Simulation summary

According to r2SCAN+rVV10, CaICl2 (space group P-1) has a hole effective mass m_h* at 2° from [100] of 1.4 m_e and a hole mass m_h at 3° off the b-axis of 8.2 m_e. According to r2SCAN, Li2GdIO6 (space group R-3) has a m_h (∥ ab) of 3.9 m_e and a hole mass parallel to the c-axis of 2.5 m_e. According to r2SCAN, TaSiAs (space group P4/nmm) has an Im ε_inter at ħω = 3 eV of 26 and an Im ε_inter at ħω = 5 eV of 15. According to r2SCAN+rVV10, BaLaI4 (space group C2/c) has a ratio of absorption cross-section to particle volume for a small sphere suspended in water at wavelengths of 400 to 700 nm of 4.3 μm²/μm³ and a ratio of absorption cross-section to particle volume for a small sphere suspended in water at wavelengths of 700 to 1350 nm of 5.2 μm²/μm³.